Simulation summary

InAs (F-43m) with Sb on 1.56% of the As sites (2.8×10²⁰ cm⁻³), periodic array of neutral dopants, at the undoped r2SCAN+rVV10 lattice, no spin-orbit coupling / r2SCAN meta-GGA (remark: the same calculation in HSE06 missed its lab check) / calculated dopant-induced band-gap change ΔEg between host-derived band edges 0.004 eV